First-principles data

Q: What does DFT-r2SCAN give for Au substituting for Zn (AuZn) (5-fold site) in Ga4Zn3PtSr2 [C222, no. 21] (sublattice concentration 1/9)?
A: The electronic density of states near the Fermi level (within about 0.4 eV) is 0.404 states/eV per atom.

Q: What does DFT-PBEsol give for CuTi6Te2 [P-62m, no. 189]?
A: The ΔE_f is -0.41 eV/atom.

Q: What does DFT-PBEsol give for a thin (001)-oriented layer of ZnNaKSe2 (thickness t ≈ 8 Å (ordered-cell indices), Te substitution at the outermost Se sites)?
A: The electron affinity is 2.85 eV.

Q: What does DFT-PBEsol give for N substituting for O (NO) in GaLuB2O6 [R-3, no. 148] (with 16.7% nitrogen)?
A: The calculated HOMO-LUMO gap is 0.626 eV.

Task: estimate the DFT (LDA) result for a (100)-oriented Ga2BAs3 surface [I-4m2, no. 119] (film 5.6 angstroms in thickness).
Answer: calculated energy gap 0.00 eV

Q: What does r2SCAN+SOC give for a neutral vacancy on the Y sublattice (VY) (next to 3 P and 3 Te) in ZnY8P3Te4 [R-3m, no. 166] (supercell size: 32 atoms)?
A: The electronic density of states near the Fermi level (within about 0.4 eV) is 0.411 states/eV per atom.

Task: estimate the DFT-HSE06 result for a (11-20)-oriented Zn2CdMgTe4 surface [P3m1, no. 156] (film 11.0 angstroms in thickness).
Answer: electron affinity 3.26 eV

Task: estimate the AM05 result for a neutral P self-interstitial (P_i) in In7N2PAs4 [Imm2, no. 44] (supercell size: 28 atoms) (remark: doubtful: the moment doesn't fit the electron count, so bands are partly filled on this k-mesh).
Answer: cell spin magnetic moment 0.876 μB and maximum site-projected spin moment 0.438 μB

Task: estimate the PBEsol+D3(BJ) result for a (100)-oriented Al2Ga3As2Sb3 surface [I-4m2, no. 119] (film 8.4 angstroms in thickness) (remark: doubtful: it includes the strain energy of another functional's geometry).
Answer: surface energy γ 0.89 J m-2

Task: estimate the DFT-HSE06 result for the (110) surface of B2 VRu [Pm-3m] (6.3 Å film).
Answer: electronic density of states near the Fermi level (within about 0.2 eV) 0.450 states/eV per atom

Q: What does DFT-r2SCAN give for IrCoNb2 [Pmn21, no. 31]?
A: The average volume per atom is 15.3 Å³/atom.

Q: What does DFT-HSE06 give for ScYTe3 [P21/m, no. 11]?
A: The calculated E_g^dir is 1.177 eV.

Task: estimate the r2SCAN+SOC result for a (11-20)-oriented Pd2LaBaSb2 surface [P-3m1, no. 164] (film 4.6 angstroms in thickness).
Answer: electronic density of states near the Fermi level (within about 0.2 eV) 1.177 states/eV per atom

Q: What does DFT-PBEsol give for the (100) surface of Ti3Sn [I4/mmm] (8.0 Å film)?
A: The calculated energy gap is 0.00 eV.

Task: estimate the DFT (LDA) result for the (100) surface of In4SbSe3 [I4/mmm] (14.7 Å film).
Answer: electron work function 4.47 eV

Task: estimate the DFT-r2SCAN result for a (100)-oriented TiGdO3 surface [Pnma, no. 62] (film 11.2 angstroms in thickness).
Answer: calculated energy gap 0.00 eV